Computed values

Q: What does ωB97M-V without VV10//ωB97X-D3(BJ) give for gaseous VH3 (name: vanadium trihydride)?
A: The total dipole moment is 0.01 D.

Q: What does scalar-relativistic r2SCAN give for an isolated neutral Ca–Kr atom pair (most stable electronic state found, plus sign indicates excess positive charge on the Kr side)?
A: The dipole moment μ at an interatomic distance of 1.2 Å is 0.61 D, the dipole moment μ at an interatomic distance of 1.3 Å is -0.55 D, the dipole moment μ at an interatomic distance of 1.4 Å is -0.71 D, the dipole moment μ at an interatomic distance of 1.5 Å is -0.49 D, the dipole moment μ at an interatomic distance of 1.6 Å is -0.08 D and the dipole moment μ at an interatomic distance of 1.8 Å is 1.00 D.